* gaseous Al(SiH3)⁺, doublet, cation of: (silyl)aluminium: ωB97X-D3(BJ) Al–Si distance 2.576 Å
* silyl-transfer reaction AlH(CH3)2 + SiH2Cl2 → AlH(SiHCl2)(CH3) + CH4 in the gas phase: ωB97X-D3(BJ) new Al–Si bond length in the first product 2.44 Å, Mayer bond order (MBO) of the newly formed Al–Si bond in the first product 0.83, Hirshfeld charge of Al in the first product 0.47 e, H-C bond length in the second product (bond formed by the reaction) 1.10 Å, Mayer bond order of the second product's new hydrogen–carbon bond 1.00
* silyl-transfer reaction Al(CH3)3 + Si2H6 → Al(SiH3)(CH3)2 + SiH3CH3 in the gas phase: ωB97X-D3(BJ) new Al–Si bond length in the first product 2.45 Å, Mayer bond order (MBO) of the newly formed Al–Si bond in the first product 0.90, Hirshfeld charge of Al in the first product 0.51 e, Si-C bond length in the second product (bond formed by the reaction) 1.87 Å, Mayer bond order of the second product's new silicon–carbon bond 1.10, Si Hirshfeld charge (product 2) 0.31 e
* the gas-phase silylation AlCl3 + SiH4 → Al(SiH3)Cl2 + HCl: ωB97X-D3(BJ) new Al–Si bond length in the first product 2.42 Å, Mayer bond order (MBO) of the newly formed Al–Si bond in the first product 0.97, Hirshfeld charge of Al in the first product 0.45 e, H-Cl bond length in the second product (bond formed by the reaction) 1.28 Å, Mayer bond order of the second product's new hydrogen–chlorine bond 0.99
* gaseous Al(SiH3)3: PBE0-D3(BJ) Al-Si bond length (central atom to ligand) 2.457 Å, q(Al) of the central atom, IAO 0.34 e, Bader partial charge on the Al centre 1.88 e
* the gas-phase silylation AlF3 + SiHCl3 → Al(SiCl3)F2 + HF: ωB97X-D3(BJ) new Al–Si bond length in the first product 2.41 Å, Mayer bond order (MBO) of the newly formed Al–Si bond in the first product 0.88, Hirshfeld charge of Al in the first product 0.64 e, H-F bond length in the second product (bond formed by the reaction) 0.93 Å, Mayer bond order of the second product's new hydrogen–fluorine bond 0.97